Q: What does r²SCAN ΔSCF on r²SCAN+rVV10 geometries give for a surface Ga atom (bonded to 4 O, and to Cl of the adsorbate; 1.0 Å below the adsorbate-free surface's top heavy atom) beside the adsorbed product of the step O-H* + TiCl4 → O-TiCl3* + HCl on a-InGaZnO₄ (6.9 OH/nm²) (coverage 0.86 per nm²) (remark: its lab check passed, but had no case like this; one small patch, and a learned potential made the glass; the surface is metastable, as it has a lower form; the product may have lower forms)?
A: The Ga 2p3/2 binding energy shift relative to the substrate peak is 0.58 eV, the initial-state term of ΔEB(Ga 2p3/2) relative to the substrate line is 0.28 eV and the final-state contribution to the Ga 2p3/2 core-level shift relative to the substrate peak is 0.30 eV.

Q: What does r²SCAN+rVV10 give for one H2O molecule in low-density non-crystalline SiO₂ (at one cell's bottleneck, centred 3.04 Å from the nearest atom of the undisturbed glass, closest contact H to O 2.51 Å) (remark: the glass is a bond-switching model; one of the path's saddles is unconfirmed, so the barrier may be too low; a lower path may be missing)?
A: The hop length is 3.6 Å, the largest shift in position of a glass atom from before to after the hop is 0.3 Å, the ETS − E(shallower site) for that single hop at coarser settings is 0.05 eV and the single-hop migration barrier from the deeper site (coarser settings) is 0.28 eV.

Q: What does HISS give for Hf-site vanadium in m-HfO₂ (net spin 0 μB at charge +1 and 1 μB at charge 0) (remark: such values missed their lab check)?
A: The vertical emission energy for radiative capture of an electron by the defect in charge state +1 is 3.61 eV and the vertical optical transition energy for electron ionization at q = 0 is 6.08 eV.

Task: estimate the harmonic transition-state theory on r²SCAN+rVV10//rev-vdW-DF2 result for the surface reaction SiF₃_ads → SiF₂_ads + F_ads on single-crystal Ru(0001) (remark: the same calculation in rev-vdW-DF2 missed its lab check on barriers).
Answer: base-10 logarithm of the forward reaction rate constant in s⁻¹ at 200 °C 0.8, base-10 logarithm of the forward reaction rate constant in s⁻¹ at 300 °C 2.9, base-10 logarithm of the forward reaction rate constant in s⁻¹ at 400 °C 4.5 and log₁₀(k_−1/s⁻¹), reverse step, per site with θ = 1 for each reacting adsorbate, T = 300 °C 9.1

Q: What does r²SCAN+rVV10//rev-vdW-DF2 give for the surface reaction N₂H₄(ads) → 2 NH₂(ads) on Mo(110) with (CH₃)₃CN preadsorbed at a coverage of 1.7 nm⁻² (1.75 nm² cell) (remark: the same calculation in rev-vdW-DF2 missed its lab check on clean surfaces' barriers)?
A: The ETS − EIS, with the adsorbed reactant as initial state is 0.32 eV and the Ea of the reverse step, with the products adsorbed apart as the reference is 3.24 eV.